{"compound": "LuSBr", "space_group": "Pmmn", "system": "substitutional iodine impurity at the sulfur site, 1 in 8", "method": "rev-vdW-DF2", "remark": "doubtful: it includes the strain energy of another functional's geometry", "substitutional energy [eV]": 2.5}
{"compound": "AlIn5P4As2", "space_group": "Pm", "system": "substitutional germanium impurity at the phosphorus site (site 3 of 4), 1 in 16", "method": "DFT (PBEsol)", "remark": "doubtful", "substitutional energy [eV]": 1.4}
{"compound": "Ag4Al5", "space_group": "P-1", "system": "Li substituting for Ag (site 1 of 2), 1 in 16", "method": "r2SCAN meta-GGA", "substitutional energy [eV]": -0.4}
{"compound": "BiIn", "space_group": "P4/nmm", "system": "substitutional phosphorus impurity at the bismuth site, 1 in 16", "method": "r2SCAN meta-GGA", "remark": "doubtful: it relaxed to a cell whose proportions differ from the given one's by over 8%", "substitutional energy [eV]": 0.3}
{"compound": "Ni5Ta", "space_group": "F-43m", "system": "substitutional copper impurity at the nickel site (16-fold site), 1 in 20", "method": "r2SCAN meta-GGA", "substitutional energy [eV]": 0.0}
{"compound": "Y2Mg", "space_group": "P4/mmm", "system": "substitutional calcium impurity at the yttrium site (13-fold site), 1 in 16", "method": "DFT (PBEsol)", "substitutional energy [eV]": 0.3}
{"compound": "Zr3W3Al2C4", "space_group": "P3m1", "system": "Ta substituting for Zr (site 2 of 3), 1 in 12", "method": "SOGGA", "remark": "doubtful: it includes the strain energy of another functional's geometry", "substitutional energy [eV]": 0.2}
{"compound": "spinel ZnGa2O4", "space_group": "Fd-3m", "system": "Rh substituting for Zn, 1 in 4", "method": "PET-OMat-S (machine-learned potential)", "substitutional energy [eV]": 4.5}
{"compound": "VAlO4", "space_group": "C2/m", "system": "substitutional tin impurity at the vanadium site, 1 in 6", "method": "DFT (PBEsol)", "substitutional energy [eV]": 5.3}
{"compound": "FeKFCl2", "space_group": "P4/mmm", "system": "substitutional bromine impurity at the fluorine site, 1 in 6", "method": "DFT (PBEsol)", "substitutional energy [eV]": 2.8}
{"compound": "SrCa5S6", "space_group": "C2/m", "system": "Bi substituting for S (site 1 of 2), 1 in 18", "method": "HSE06 hybrid DFT", "substitutional energy [eV]": 4.9}
{"compound": "Ga2Se3", "space_group": "I41md", "system": "substitutional bismuth impurity at the selenium site (3-fold site), 1 in 24", "method": "r2SCAN meta-GGA", "substitutional energy [eV]": 2.3}
{"compound": "AuTi4C2As", "space_group": "P-6m2", "system": "substitutional silver impurity at the gold site, 1 in 4", "method": "DFT (PBEsol)", "substitutional energy [eV]": 0.7}
{"compound": "gamma-Nb4N3", "space_group": "I4/mmm", "system": "Ca substituting for Nb (5-fold site), 1 in 20", "method": "PET-OMat-S (machine-learned potential)", "substitutional energy [eV]": -0.4}
{"compound": "ilmenite-type ZnGeO3", "system": "substitutional bismuth impurity at the zinc site, 1 in 8", "method": "HSE06 hybrid DFT", "substitutional energy [eV]": 4.8}
{"compound": "Au3Pt", "space_group": "Pmm2", "system": "substitutional nickel impurity at the gold site (site 1 of 3), 1 in 24", "method": "AM05", "remark": "doubtful: it includes the strain energy of another functional's geometry", "substitutional energy [eV]": 0.4}
{"compound": "lithium niobite (NbLiO2)", "system": "substitutional aluminum impurity at the niobium site, 1 in 8", "method": "BEEF-vdW", "substitutional energy [eV]": 2.0}
{"compound": "In3Pt2Ca3", "space_group": "P31m", "system": "substitutional palladium impurity at the platinum site, 1 in 6", "method": "mBEEF", "remark": "doubtful: it includes the strain energy of another functional's geometry", "substitutional energy [eV]": 0.3}
{"compound": "SnNa2F6", "space_group": "P-31m", "system": "substitutional magnesium impurity at the sodium site, 1 in 6", "method": "HSE06 hybrid DFT", "remark": "doubtful: it includes the strain energy of another functional's geometry", "substitutional energy [eV]": 0.8}
{"compound": "Sr2CaSnTe4", "space_group": "P2/m", "system": "Al substituting for Sn, 1 in 4", "method": "r2SCAN meta-GGA", "substitutional energy [eV]": 0.8}
{"compound": "MoCrY2CSi2", "space_group": "Cm", "system": "substitutional manganese impurity at the chromium site, 1 in 4", "method": "MACE-MPA-0 (machine-learned potential)", "substitutional energy [eV]": -0.2}
{"compound": "ordered Hg0.75Zn0.25Se", "space_group": "I-42m", "system": "substitutional aluminum impurity at the mercury site (site 2 of 2), 1 in 12", "method": "GAM", "substitutional energy [eV]": -0.2}
{"compound": "Sb2SeTe2", "space_group": "P-1", "system": "substitutional chlorine impurity at the selenium site (6-fold site), 1 in 6", "method": "DFT-LDA", "substitutional energy [eV]": -0.5}
{"compound": "L12 PtNi3", "space_group": "Pm-3m", "system": "Si substituting for Pt, 1 in 8", "method": "r2SCAN meta-GGA", "substitutional energy [eV]": -0.9}